Simulation summary

[DFT (r2SCAN)] HfTiPt6 (space group P4/mmm): nearest neighbours (Pt–Pt) = 2.77 Å, nearest neighbours (Ti–Pt) = 2.77 Å, nearest neighbours (Hf–Pt) = 2.80 Å